According to DFT-r2SCAN, LaVGe in I4/mmm has a largest atomic moment of 2.26 μB, a magnetisation of 0.00 T, a size of the spin polarisation at Fermi level of 0.0 % and a lead of parallel spins over the best other order of -82.7 meV per magnetic atom.